First-principles data

Q: What does DFT (r2SCAN) give for C dopant at the coincident-lattice interphase boundary between Rh(111) and body-centred cubic Ta(110) (most stable site, 1 solute atom per 0.75 nm² of interface area, commensurate at 6:5 surface cells, rotation 19.5°, ε(Ta) = -0.4% and -2.4%) (remark: an idealized interface, with no sites tried inside the Ta)?
A: The distance from the C solute to the nearest Ta atom is 2.03 Å, the distance from the C solute to the nearest Rh atom is 2.35 Å, the Q_Bader(C solute) is -1.79 e and the Voronoi atomic volume of segregated C is 10.1 Å3.